{"compound": "Mg₂PtZn₆", "space_group": "C2/m, monoclinic", "method": "r2SCAN meta-GGA", "dNN(Zn–Zn) [Å]": 2.48, "minimum Pt–Zn interatomic distance [Å]": 2.57, "minimum Mg–Zn interatomic distance [Å]": 2.82}
{"compound": "AcGaZrO₅", "space_group": "C2/c, monoclinic", "method": "r2SCAN meta-GGA", "minimum Ga–O interatomic distance [Å]": 1.85, "minimum Zr–O interatomic distance [Å]": 2.02, "minimum Ac–O interatomic distance [Å]": 2.44}
{"compound": "Al₂Se₃", "space_group": "Cc, monoclinic", "method": "r2SCAN meta-GGA", "minimum Al–Se interatomic distance [Å]": 2.31}
{"compound": "MnNi2Rh5", "space_group": "I4/mmm", "method": "r2SCAN meta-GGA", "minimum Ni–Rh interatomic distance [Å]": 2.56, "minimum Mn–Rh interatomic distance [Å]": 2.67}
{"compound": "KV₂Br₆", "space_group": "C2/m, monoclinic", "method": "r2SCAN+U+rVV10", "minimum V–Br interatomic distance [Å]": 2.58, "minimum K–Br interatomic distance [Å]": 3.21}
{"compound": "Mg₂Zr₂Pt₃", "space_group": "R3m, rhombohedral", "method": "r2SCAN meta-GGA", "minimum Zr–Pt interatomic distance [Å]": 2.71, "minimum Mg–Pt interatomic distance [Å]": 2.75}
{"compound": "RbMnPuBr6", "space_group": "P-31c", "method": "r2SCAN+U+rVV10", "minimum Mn–Br interatomic distance [Å]": 2.70, "minimum Pu–Br interatomic distance [Å]": 2.87, "minimum Rb–Br interatomic distance [Å]": 3.36}
{"compound": "Li₆CoFe(CO₃)₂(PO₄)₂", "space_group": "Pm, monoclinic", "method": "r2SCAN+U", "minimum C–O interatomic distance [Å]": 1.28, "minimum P–O interatomic distance [Å]": 1.52, "minimum Li–O interatomic distance [Å]": 1.86, "minimum Co–O interatomic distance [Å]": 2.01, "minimum Fe–O interatomic distance [Å]": 2.01}
{"compound": "PbCrIO₆", "space_group": "P312, trigonal", "method": "r2SCAN meta-GGA", "minimum I–O interatomic distance [Å]": 1.90, "minimum Cr–O interatomic distance [Å]": 1.98, "minimum Pb–O interatomic distance [Å]": 2.55}
{"compound": "CsRbGeSe₂S", "space_group": "C2/m, monoclinic", "method": "r2SCAN+rVV10", "minimum Ge–Se interatomic distance [Å]": 2.29, "minimum Ge–S interatomic distance [Å]": 2.31, "minimum Rb–Se interatomic distance [Å]": 3.37, "minimum Cs–Se interatomic distance [Å]": 3.60}
{"compound": "FrLiCmO3", "space_group": "Cmcm", "method": "r2SCAN meta-GGA", "minimum Li–O interatomic distance [Å]": 1.93, "dNN(Cm–O) [Å]": 2.26, "minimum Fr–O interatomic distance [Å]": 3.24}
{"compound": "FrYS₄", "space_group": "P4/nbm, tetragonal", "method": "r2SCAN+rVV10", "dNN(S–S) [Å]": 2.10, "minimum Y–S interatomic distance [Å]": 2.85, "minimum Fr–S interatomic distance [Å]": 3.63}